Computed values

* an extra Co atom in amorphous ZrSiO4, charge +2, Fermi level at mid-gap, mean over cells' lowest sites: HSE06 on r2SCAN geometries (remark: not checked against measurements; a learned potential made the glass) incorporation energy relative to an isolated Co atom -4.42 eV
* tantalum nitride (Ta$_{4}$N$_{5}$) (space group I4/m, tetragonal), $\mathrm{Cr_{i}}$ center: PBEsol on r2SCAN geometries (remark: not checked against measurements) E$_{sol}$(Cr) vs. bulk Cr 1.34 eV
* RuTi intermetallic (space group Pm-3m, cubic), C bound to the Ti vacancy, C surrounded by 4 Ru and 1 Ti, including the cost of creating the vacancy, relative to C in diamond and pure elemental Ti: DFT (r2SCAN) (remark: not checked against measurements) dissolution energy neglecting zero-point vibrations 4.93 eV
* WC (tungsten carbide) (space group P-6m2, hexagonal), $\mathrm{La_{W}}$ center, chemical potentials bounded by the elemental phases or spontaneous vacancy formation, competing compounds not considered: optB86b-vdW on r2SCAN geometries (remark: not checked against measurements; may not be converged with the cell's size) heat of solution of bulk lanthanum at the W-rich limit 6.72 eV, heat of solution of bulk lanthanum at the C-rich limit 6.22 eV
* ZrB$_{2}$ (zirconium diboride) (space group P6/mmm, hexagonal), $\mathrm{Sb_{i}}$ center: DFT (r2SCAN) (remark: not checked against measurements; may not be converged with the cell's size; it pushes an atom of B off its site) E$_{sol}$(Sb) vs. bulk Sb 12.76 eV
* added Ir atom in a-CaMgSi$_{2}$O$_{6}$, charge 0 e, most stable site in each amorphous cell, cell-averaged: DD-PBE0 on r2SCAN geometries (remark: not checked against measurements; a learned potential made the glass) incorporation energy relative to an isolated Ir atom -2.37 eV
* ZrSi$_{2}$ (zirconium disilicide) (space group Cmcm, orthorhombic), $\mathrm{Fe_{Si}}$ center, lowest of the nonequivalent sites, elemental-reference or zero-vacancy-energy bounds for the rich limits, equilibrium with other compounds disregarded: RPBE on r2SCAN geometries (remark: not checked against measurements) heat of solution of bulk iron at the Zr-rich limit 0.08 eV, heat of solution of bulk iron at the Si-rich limit 0.91 eV
* an extra Sc atom in organosilicate glass (SiCOH) with two methyl groups to three Si, charge +2, Fermi level at mid-gap, mean over cells' lowest sites: DFT (r2SCAN) (remark: not checked against measurements; the glass is a bond-switching model) solution energy with bulk scandium as the reference state 0.86 eV, incorporation energy relative to an isolated Sc atom -3.15 eV
* PtAl2 (space group Fm-3m), Re on Al's site, rich limits set by the pure elements or spontaneous vacancies, ignoring other compounds: PBEsol on r2SCAN geometries (remark: not checked against measurements) heat of solution of bulk rhenium at the Pt-rich limit 1.55 eV, heat of solution of bulk rhenium at the Al-rich limit 2.85 eV
* extra Sr atom in porous organosilicate glass (SiCOH) with two methyl groups to three Si, q = +1 e, Fermi level in mid-gap, arithmetic mean over the global-minimum sites of the cells: PBEsol on r2SCAN geometries (remark: not checked against measurements; the glass is a bond-switching model) solution energy with bulk strontium as the reference state -0.29 eV, incorporation energy relative to an isolated Sr atom -2.10 eV
* MoSi$_{2}$ (molybdenum disilicide) (space group I4/mmm, tetragonal), $\mathrm{Sb_{Mo}}$ center: PBEsol on r2SCAN geometries (remark: not checked against measurements; may not be converged with the cell's size) heat of solution of antimony (references: bulk Sb and bulk Mo) 6.91 eV
* extra In atom in densified amorphous SiO$_{2}$, q = +2 e, Fermi level in mid-gap, arithmetic mean over the global-minimum sites of the cells: r2SCAN+rVV10 on r2SCAN geometries (remark: not checked against measurements; the glass is a bond-switching model) solution energy with bulk indium as the reference state 3.11 eV, incorporation energy relative to an isolated In atom 0.46 eV
* added Co atom in a-La$_{2}$Hf$_{2}$O$_{7}$, q = -1 e, Fermi level in mid-gap, arithmetic mean over the global-minimum sites of the cells: HSE06 on r2SCAN geometries (remark: not checked against measurements; a learned potential made the glass; an electronic state is unsure) incorporation energy relative to an isolated Co atom 0.65 eV
* RhSi (rhodium silicide) (space group Pnma, orthorhombic), $\mathrm{C_{i}}$ center, energetically most favorable site, C supplied by CH$_{4}$ precursor, H$_{2}$ given off: PBEsol on rescaled r2SCAN geometries (remark: not checked against measurements) dissolution energy neglecting zero-point vibrations 4.62 eV, ZPE-corrected solution energy (ZPE from r2SCAN) 4.09 eV
* added Ni atom in a-AlN, q = +3 e, Fermi level in mid-gap, arithmetic mean over the global-minimum sites of the cells: DFT (r2SCAN) (remark: not checked against measurements; a learned potential made the glass; charge or spin leaves the guest in some cells) solution energy with bulk nickel as the reference state 4.30 eV, incorporation energy relative to an isolated Ni atom -0.29 eV
* an extra Mo atom in amorphous SiOₓ with x = 1.75, charge +2, Fermi level at mid-gap, mean over cells' lowest sites: DD-PBE0 on r2SCAN geometries (remark: not checked against measurements; the glass is a bond-switching model) incorporation energy relative to an isolated Mo atom 0.63 eV
* HfC (space group Fm-3m), interstitial Ir: DFT (r2SCAN) (remark: not checked against measurements; it pushes an atom of C off its site) E$_{sol}$(Ir) vs. bulk Ir 8.11 eV
* HfB$_{2}$ (hafnium diboride) (space group P6/mmm, hexagonal), $\mathrm{Mo_{i}}$ center: DFT (r2SCAN) (remark: not checked against measurements; may not be converged with the cell's size; it pushes an atom of B off its site) E$_{sol}$(Mo) vs. bulk Mo 13.19 eV
* Ta (tantalum) (space group Im-3m, cubic), $\mathrm{Li_{i}}$ center: optB86b-vdW on r2SCAN geometries (remark: not checked against measurements) E$_{sol}$(Li) vs. bulk Li 4.14 eV
* TiSi$_{2}$ (titanium disilicide) (space group Fddd, orthorhombic), $\mathrm{Y_{Ti}}$ center, chemical potentials bounded by the elemental phases or spontaneous vacancy formation, competing compounds not considered: PBEsol on r2SCAN geometries (remark: not checked against measurements) heat of solution of bulk yttrium at the Ti-rich limit 2.17 eV, heat of solution of bulk yttrium at the Si-rich limit 0.16 eV
* NbN (niobium nitride) (space group P-6m2, hexagonal), $\mathrm{Fe_{Nb}}$ center: DFT (r2SCAN) (remark: not checked against measurements) heat of solution of iron (references: bulk Fe and bulk Nb) 2.78 eV
* MoC (molybdenum monocarbide) (space group P-6m2, hexagonal), $\mathrm{Cd_{Mo}}$ center, chemical potentials bounded by the elemental phases or spontaneous vacancy formation, competing compounds not considered: RPBE on r2SCAN geometries (remark: not checked against measurements) heat of solution of bulk cadmium at the Mo-rich limit 5.37 eV, heat of solution of bulk cadmium at the C-rich limit 5.01 eV
* IrAl intermetallic (space group Pm-3m, cubic), $\mathrm{K_{Ir}}$ center: optB86b-vdW on r2SCAN geometries (remark: not checked against measurements) heat of solution of potassium (references: bulk K and bulk Ir) 5.91 eV
* Mo$_{3}$Al intermetallic (space group Pm-3n, cubic), $\mathrm{Be_{Mo}}$ center, chemical potentials bounded by the elemental phases or spontaneous vacancy formation, competing compounds not considered: RPBE on r2SCAN geometries (remark: not checked against measurements) heat of solution of bulk beryllium at the Mo-rich limit 1.59 eV, heat of solution of bulk beryllium at the Al-rich limit 1.28 eV